According to PBEsol ΔSCF on r2SCAN+rVV10 geometries, a surface Al atom (bonded to F and 3 N; 1.6 Å below the surface's top heavy atom; one of 6 alike) of AlN(10-10), with one F on each top Al and one H on each top N (remark: its lab check passed, but had no case like this) has an Al 2p3/2 binding energy shift relative to the substrate peak of 0.27 eV.
According to PBEsol ΔSCF on r2SCAN+rVV10 geometries, a surface Al atom (bonded to 6 Ru and Al, and to O of the adsorbate; 0.1 Å above the adsorbate-free surface's top heavy atom) beside intact adsorbed Ti(OMe)4 on bare RuAl(110) (coverage 1.00 per nm²) (remark: its lab check passed, but had no case like this) has an Al 2p3/2 binding energy shift relative to the substrate peak of 0.54 eV.
According to PBEsol ΔSCF on r2SCAN+rVV10 geometries, a surface Al atom (bonded to 6 O; 0.7 Å below the adsorbate-free surface's top heavy atom) beside reacted HCOOH (split into CHO2 (on Al) and H (on O)) on clean (0001)-oriented α-Al2O3 surface (θ = 0.73 nm⁻²) (remark: other products may be lower) has an Al 2p3/2 binding energy shift relative to the substrate peak of 0.08 eV.
At the PBEsol ΔSCF on r2SCAN+rVV10 geometries level, an Al atom (in C2H6Al; bonded to 2 C, and to 2 O of the surface) of reacted AlMe3 (split into C2H6Al (on O and Zn) and CH3 (on In)) on InGaZnO4 (amorphous, bare surface) (θ = 0.86 nm⁻²) (remark: not checked against measurements; one small patch, and a learned potential made the glass; other products may be lower) shows an Al 2p3/2 CLS (ref. Al bonded to 3 C in TMAl gas) of -0.14 eV.